We ran HISS on an O vacancy with added 2 H near the interface of amorphous Al2O3 on SnO(001) (1.1 Å into the a-Al₂O₃ from interface 1) (remark: one site in one model; one charge is only metastable; the same calculation in HSE06 missed its lab check) and found that its trap energy ET − EV for the +2/0 transition, with respect to the SnO valence band is -0.12 eV.